Simulation summary

Zr2As3Se (P4mm) | r2SCAN meta-GGA | Vzz(Se): -7.37 ×10²¹ V/m² | ηQ(Se): 0.00